First-principles data

1. In₂Mn₃Si (Cmmm): GGA-PBEsol (remark: doubtful: the cells may differ in a second way, such as a distortion that only some of them made, so their differences needn't come from the stated change) Hill shear modulus 42.10 GPa, Hill-averaged Young's modulus 111.4 GPa, highest spin magnetic moment among all atomic sites 2.882 μ_B
2. LiZn2ScO4 (I-42m): MACE-MPA-0 (machine-learned potential) Hill shear modulus 38.98 GPa, Hill-averaged Young's modulus 103.6 GPa, single-crystal elastic constant C11 126.8 GPa, single-crystal elastic constant C12 85.74 GPa, single-crystal elastic constant C13 86.20 GPa, single-crystal elastic constant C33 136.2 GPa
3. AsIn₆N₅ (P31m): SevenNet-l3i5 (machine-learned potential) Hill shear modulus 36.61 GPa, Hill-averaged Young's modulus 98.12 GPa, single-crystal elastic constant C11 153.8 GPa, single-crystal elastic constant C12 82.01 GPa, single-crystal elastic constant C13 70.59 GPa, single-crystal elastic constant C33 166.5 GPa
4. Cu3In2 (C2/m): PET-OMAD-S (machine-learned potential) Hill shear modulus 34.04 GPa, Hill-averaged Young's modulus 91.46 GPa, relative energy vs. the P3̄m1 polymorph 30.32 meV atom⁻¹, ν (Hill average) 0.344, vL (polycrystal) 4.014 km/s, speed of sound (shear waves, polycrystal) 1.959 km/s
5. Ta2Nb5 (I4/mmm): PET-MAD-S 1.6 (machine-learned potential) Hill shear modulus 14.61 GPa, Hill-averaged Young's modulus 42.02 GPa, single-crystal elastic constant C11 144.4 GPa, single-crystal elastic constant C12 97.74 GPa, single-crystal elastic constant C13 98.43 GPa, single-crystal elastic constant C33 141.8 GPa
6. AlO₂PSe₂ (P1): MACE-MPA-0 (machine-learned potential) Hill shear modulus 15.11 GPa, Hill-averaged Young's modulus 36.96 GPa, ν (Hill average) 0.223, vL (polycrystal) 3.660 km/s, speed of sound (shear waves, polycrystal) 2.184 km/s, Debye temperature from elastic constants 258.2 K
7. Ga6S2OSe6 (Imm2): SevenNet-0 (machine-learned potential) Hill shear modulus 15.23 GPa, Hill-averaged Young's modulus 37.96 GPa, ν (Hill average) 0.246, vL (polycrystal) 3.209 km/s, speed of sound (shear waves, polycrystal) 1.862 km/s, Debye temperature from elastic constants 211.8 K
8. AlCuZr₂ (P4/mmm): SevenNet-l3i5 (machine-learned potential) Hill shear modulus 30.81 GPa, Hill-averaged Young's modulus 84.08 GPa, single-crystal elastic constant C11 124.0 GPa, single-crystal elastic constant C12 94.93 GPa, single-crystal elastic constant C13 92.37 GPa, single-crystal elastic constant C33 122.4 GPa
9. I₄Na₂Sn (Cmmm): GGA-PBEsol Hill shear modulus 6.63 GPa, Hill-averaged Young's modulus 16.65 GPa, ν (Hill average) 0.256, vL (polycrystal) 2.171 km/s, speed of sound (shear waves, polycrystal) 1.243 km/s
10. BPZr₂ (Cmcm): PET-OMat-S (machine-learned potential) Hill shear modulus 65.72 GPa, Hill-averaged Young's modulus 168.3 GPa, ν (Hill average) 0.281, vL (polycrystal) 6.156 km/s, speed of sound (shear waves, polycrystal) 3.400 km/s, Debye temperature from elastic constants 444.2 K
11. VCr5Sn2 (P-4m2): MACE-MPA-0 (machine-learned potential) Hill shear modulus 32.30 GPa, Hill-averaged Young's modulus 90.30 GPa, single-crystal elastic constant C11 239.6 GPa, single-crystal elastic constant C12 109.6 GPa, single-crystal elastic constant C13 112.5 GPa, single-crystal elastic constant C33 186.5 GPa
12. FIN₂Sr₄ (R3̄m): PET-MAD-S 1.6 (machine-learned potential) Hill shear modulus 28.24 GPa, Hill-averaged Young's modulus 70.86 GPa, single-crystal elastic constant C11 104.5 GPa, single-crystal elastic constant C12 30.80 GPa, single-crystal elastic constant C13 24.54 GPa, single-crystal elastic constant C33 72.56 GPa
13. AlCuNi₃Ti (Amm2): MACE-MPA-0 (machine-learned potential) Hill shear modulus 52.81 GPa, Hill-averaged Young's modulus 142.6 GPa, ν (Hill average) 0.350, vL (polycrystal) 5.674 km/s, speed of sound (shear waves, polycrystal) 2.724 km/s, Debye temperature from elastic constants 395.8 K
14. rock-salt InN (Fm3̄m): r²SCAN Hill shear modulus 110.0 GPa, Hill-averaged Young's modulus 275.7 GPa, single-crystal elastic constant C11 294.2 GPa, single-crystal elastic constant C12 132.4 GPa, single-crystal elastic constant C44 135.1 GPa
15. Pb3BeSSe3 (Cm): MACE-MPA-0 (machine-learned potential) Hill shear modulus 8.50 GPa, Hill-averaged Young's modulus 22.43 GPa, ν (Hill average) 0.319, vL (polycrystal) 2.216 km/s, speed of sound (shear waves, polycrystal) 1.143 km/s, Debye temperature from elastic constants 124.4 K
16. I₆In₂LaNa (R3): r²SCAN Hill shear modulus 3.58 GPa, Hill-averaged Young's modulus 9.81 GPa, single-crystal elastic constant C11 18.80 GPa, single-crystal elastic constant C12 13.47 GPa, single-crystal elastic constant C13 9.97 GPa
17. BiIn₃Te₄ (I4/mmm): PET-MAD-S 1.6 (machine-learned potential) Hill shear modulus 15.19 GPa, Hill-averaged Young's modulus 40.25 GPa, single-crystal elastic constant C11 81.32 GPa, single-crystal elastic constant C12 23.33 GPa, single-crystal elastic constant C13 15.95 GPa, single-crystal elastic constant C33 73.16 GPa
18. CdPb₃Se₄ (P4/mmm): MACE-MPA-0 (machine-learned potential) Hill shear modulus 21.93 GPa, Hill-averaged Young's modulus 56.54 GPa, single-crystal elastic constant C11 69.52 GPa, single-crystal elastic constant C12 38.36 GPa, single-crystal elastic constant C13 22.36 GPa, single-crystal elastic constant C33 97.62 GPa
19. GaP (Pa3̄): PET-OMAD-S (machine-learned potential) Hill shear modulus 53.36 GPa, Hill-averaged Young's modulus 129.7 GPa, single-crystal elastic constant C11 141.1 GPa, single-crystal elastic constant C12 43.38 GPa, single-crystal elastic constant C44 56.57 GPa, ν (Hill average) 0.215; vs lab value: GaP (F-43m): shear modulus 56 GPa (polycrystal, 298 K), Young's modulus 142 GPa, Poisson's ratio 0.31 (single crystal)
20. AlPd₃ (Pm3̄m): PET-OMAD-S (machine-learned potential) Hill shear modulus 49.33 GPa, Hill-averaged Young's modulus 135.3 GPa, single-crystal elastic constant C11 206.2 GPa, single-crystal elastic constant C12 160.9 GPa, single-crystal elastic constant C44 82.43 GPa, ν (Hill average) 0.372
21. CdP₂Sn (Amm2): SevenNet-0 (machine-learned potential) Hill shear modulus 12.82 GPa, Hill-averaged Young's modulus 35.38 GPa, largest normal-mode wavenumber at the simulation cell's Brillouin-zone center 317.4 cm⁻¹, total-energy difference E − E(ordered I4̄2d) 45.92 meV atom⁻¹, ν (Hill average) 0.380, vL (polycrystal) 3.796 km/s
22. Al₂As₃Ga (P3m1): r²SCAN Hill shear modulus 45.87 GPa, Hill-averaged Young's modulus 114.4 GPa, ν (Hill average) 0.247, Vickers hardness (empirical model) 6.927 GPa, vL (polycrystal) 5.683 km/s
23. AlLaLiY (P4mm): PET-OMat-S (machine-learned potential) Hill shear modulus 23.70 GPa, Hill-averaged Young's modulus 58.74 GPa, single-crystal elastic constant C11 59.66 GPa, single-crystal elastic constant C12 28.17 GPa, single-crystal elastic constant C13 28.50 GPa, single-crystal elastic constant C33 49.79 GPa
24. Co₂ScSn (Pm3̄m): MACE-MPA-0 (machine-learned potential) Hill shear modulus 62.35 GPa, Hill-averaged Young's modulus 160.8 GPa, largest normal-mode wavenumber at the simulation cell's Brillouin-zone center 236.2 cm⁻¹, total-energy difference E − E(ordered Fm3̄m) 151.1 meV atom⁻¹, ν (Hill average) 0.290, vL (polycrystal) 5.198 km/s